Simulation summary

DD-RSH-CAM run on Mg3CdTe4 (P-43m), Ru on Mg's site, an ordered alloy finished: r_min(Ru–Te), charge state q = -1 = 2.77 Å, Ru dopant offset from the lattice site at q = -1 = 0.00 Å